When AgSbI4 (space group C2/m) is calculated with HSE06+D3, the formation energy is -0.30 eV/atom.
We ran r2SCAN on Li2Ra2MoO6 (space group R-3m) and found that its formation energy is -2.52 eV/atom.